Calculated properties

Compound & Space group & Method & Conduction-band effective mass [mₑ] \\
\hline
Cs₂K₂SSe & P4mm, tetragonal & MS2 & 0.39 \\